DFT results

We ran HSE on substitutional Y on the Ge site adjacent to substitutional Y on the Ge site (Y$_{\mathrm{Ge}}$–Y$_{\mathrm{Ge}}$) in alpha-quartz GeO$_{2}$ (charge -1, spin 1/2, about C1 symmetry, nucleus: Y with 6 O at 2.10 to 2.91 Å, part of the defect, 6.58 Å from the atom with the most spin) (remark: this charge is never the stable one; the isotropic part lacks core polarization) and found that its isotropic hyperfine constant a of yttrium-89 is 0.03 MHz and its axial component b of the ⁸⁹Y hyperfine tensor (where A∥ = a + 2b) is -0.01 MHz.